Simulation summary

Calculations on the (1 0 0) AuBaMg2Pt surface (I4mm) (6.6 Å thin film) with r2SCAN+D3(BJ) yield a surface energy of 1.04 J/m².
With PBEsol, we obtain for a (001) film of ZrIr4Sn6 (about 10 Å thick (on the ordered crystal's own axes)) a lattice parameter a of 6.897 Å, a ⟨dNN⟩ of 2.638 Å and a thickness between the outermost atoms of 9.269 Å.
With r2SCAN, we obtain for InTeZr (I4/mmm) a volume per atom of 24.2 Å^3/atom.
With r2SCAN+rVV10, we obtain for V15Co (Cmmm) a density of states N(E) averaged over approximately EF ± 0.4 eV of 1.370 states/eV per atom.
With DD-RSH-CAM, we obtain for a substitutional In impurity at the Mn site (InMn) in BaMnO4Sr (I4mm) (1 in every 4 substituted) a theoretical largest energy gap near the Fermi level of 2.032 eV, a cell spin magnetic moment of 2 μ_B and a largest local spin magnetic moment μ_spin of 3.023 μ_B.
Experimentally, undoped PbS (galena, Fm-3m) has a band gap of 0.4 eV. Calculations on a substitutional Cu impurity at the Pb site (CuPb) in galena (PbS) (Fm-3m) (with 12.5% copper) with HSE06 yield a theoretical largest energy gap near the Fermi level of 0.597 eV and a theoretical electronic gap between occupied and empty levels of 0.000 eV.
Calculations on In substituting for Al (site 1 of 3) in Ga5Al3As7Sb (Pm) (1 in 6) with HSE03 yield a theoretical largest energy gap near the Fermi level of 0.868 eV and a theoretical electronic gap between occupied and empty levels of 0.868 eV.
Calculations on a neutral Se interstitial in SrCuMnSe3 (Cmcm) (36-atom cell) with HSEsol yield a cell spin magnetic moment of 24.01 μ_B and a largest local spin magnetic moment μ_spin of 4.429 μ_B.
With r2SCAN+rVV10, we obtain for a neutral Ni-on-Ge antisite (9-fold site) in Sc3Ni4Ge4 (Immm) (33-atom cell) (remark: doubtful: the average over energy may be far from the value at the Fermi level itself, and can even change the other way) a density of states N(E) averaged over approximately EF ± 0.4 eV of 0.548 states/eV per atom.
With r2SCAN, we obtain for the (10-10) AuMg4PdPt2 surface (R-3m) (5.2 Å thin film) a ⟨dNN⟩ of 2.644 Å, a z_max − z_min of the slab's atomic positions of 3.932 Å and a minimum interatomic distance of 2.588 Å.
With PET-MAD-S 1.6 (machine-learned potential), we obtain for La4Pd4Sn3Zn (Pm) an incompressibility of 63 GPa.
With r2SCAN, we obtain for a substitutional Cd impurity at the Ga site (CdGa) (site 3 of 3) in Ca2Ga4SiZn3 (C222) (1 in every 12 substituted) a lattice parameter a of 5.826 Å, a cell length b of 5.830 Å, a lattice parameter c of 11.12 Å, an average bond length at the dopant site (5 nearest neighbors) of 2.657 Å and a volumetric strain based on volume per atom of 1.434 %.
With WC, we obtain for the (11-20) CuGaLaPd surface (R3m) (8.7 Å thin film) (remark: doubtful: it includes the strain energy of another functional's geometry) a surface energy of 1.21 J/m².
With HSE06, we obtain for a neutral Pt-site vacancy (VPt) (next to 8 Pt and 4 Rh) in Pt5Rh3 (C2) (32 atoms/cell) a density of states N(E) averaged over approximately EF ± 0.4 eV of 1.096 states/eV per atom.
Calculations on Ru2PtAg (R3m) with PET-OMAD-S (machine-learned potential) yield a lowest zone-center optical phonon frequency (negative if imaginary) of 64.72 cm-1.
With r2SCAN, we obtain for GaN2Y (P3m1) a conduction-band effective mass of 0.15 m_0.
Calculations on MgSnN2 (I-42d) with PBEsol yield an incompressibility of 129 GPa.
With HSE06, we obtain for NbSbTiZr (I4/mmm) a formation energy per atom of -0.42 eV atom⁻¹.
Calculations on the (1 0 0) KP surface (P212121) (9.0 Å thin film) with HISS yield a theoretical minimum direct band gap of 0.425 eV.
With r2SCAN, we obtain for Cd2Mg2Se3Te (C2) an incompressibility of 47 GPa.
With r2SCAN, we obtain for a neutral Cu-site vacancy (VCu) (site 1 of 3) in AlCu2InO4 (C2/m) (32 atoms/cell) an avg. 1NN radial relaxation around the defect (+ outward, − inward) of 0.023 Å and a maximum host-atom displacement of 0.100 Å.
With HSE06, we obtain for the (1 0 0) AlPt5Zn2 surface (Pbam) (5.4 Å thin film) an electron work function of 4.80 eV.
Calculations on an ultrathin sheet of Mo2S2SeTe with r2SCAN+rVV10 (remark: doubtful) yield a conduction band minimum below the vacuum level of 3.67 eV.
Calculations on P4PtSi4 (P1) with SevenNet-l3i5 (machine-learned potential) yield a formation energy per atom of -0.35 eV atom⁻¹.
With r2SCAN+D3(BJ)+SOC, we obtain for Sb substituting for Ge in TiGeO4 (P21212) (1 in 8) a ΔE_sub of 1.60 eV.
Calculations on antiperovskite Cu4N (Pm-3m) with PBEsol yield a density of states N(E) averaged over approximately EF ± 0.4 eV of 0.338 states/eV per atom.
Calculations on Mg3ZnMo4O16 (C2) with PET-OMAD-S (machine-learned potential) yield a highest Γ-point phonon frequency of the simulation cell of 870.0 cm-1 and a formation energy referenced to the P2/c phases of ZnMoO4 and MgMoO4 of -0.340 meV/atom.
Calculations on the (0001) FeNi3 surface (P63/mmc) (4.0 Å thin film) with optB86b-vdW+SOC yield a theoretical band gap of 0.00 eV.
Calculations on a substitutional Sb impurity at the Nb site (SbNb) in MoNbSeTe3 (P3m1) (1 in every 4 substituted) with OFR2 yield a density of states N(E) averaged over approximately EF ± 0.4 eV of 0.355 states/eV per atom, a cell spin magnetic moment of 0.002 μ_B and a largest local spin magnetic moment μ_spin of 0.001 μ_B.
Calculations on the (110) surface of Hf3RuZn2 (P4/mmm) (6.9 Å film) with r2SCAN yield an electron work function of 4.33 eV.
With SCAN, we obtain for a substitutional Au impurity at the W site (AuW) in 2H-S2W (P63/mmc) (1 in every 8 substituted) (remark: doubtful: it includes the strain energy of another functional's geometry) a ΔE_sub of 6.30 eV.
With HISS, we obtain for a (110) surface slab of BaCaZn (≈11 Å thick, Ba → Sr substitution at the outermost Ba sites) a density of states N(E) averaged over approximately EF ± 0.2 eV of 0.772 states/eV per atom.